| Compound | Space group | Theory | ∂E<sub>g</sub>/∂p [meV/GPa] | Calculated band-gap deformation potential dE_g/d ln V [eV] | Calculated rate of change of the minimum vertical gap with the natural logarithm of volume [eV] | Inverse volume compressibility [GPa] |
|---|---|---|---|---|---|---|
| Ca2AgGaF8 | Cmmm | r2SCAN | -3.2 | 0.24 | -0.07 | 77.1 |